Calculated properties

Formula	Space group	System	Functional	Result
Se	Pmma	(100) biaxial strain, ε = +2.4%	PBEsol	near-Fermi-level density of states (DOS, window half-width ≈ 0.2 eV) 0.496 states/eV per atom; energy difference ΔE with respect to the unstrained lattice 7.000 meV atom⁻¹; average in-plane stress (σ<sub>xx</sub> + σ<sub>yy</sub>)/2 (tensile > 0) 2.281 GPa
ordered GeS<sub>0.75</sub>Te<sub>0.25</sub>	R-3m	-	HSE06	calculated band gap E<sub>g</sub> 0.35 eV